| compound | case | method | remark | thermochemical threshold at 0 K [eV] |
|---|---|---|---|---|
| gas-phase EI fragmentation SiCl2BrI + e⁻ → [SiCl2I]⁺ + Br + 2e⁻ | - | PBE0-D3(BJ)//ωB97X-D3(BJ) | not checked against measurements | 11.40 |
| dissociative electron attachment to gas-phase PH2F yielding PHF⁻ + H | - | B2GP-PLYP-D3(BJ)//ωB97X-D3(BJ) | not checked against measurements | 2.30 |
| gas-phase dissociative electron attachment e⁻ + iPrNH2 → (CH3)2CNH2 + H⁻ | parent molecule: isopropylamine | PBE0-D3(BJ)//ωB97X-D3(BJ) | not checked against measurements | 3.02 |
| dissociative (e,2e) reaction of gas-phase InHI2 leading to neutral InHI and the I⁺ ion | - | ωB97M-V//ωB97X-D3(BJ) | not checked against measurements | 13.07 |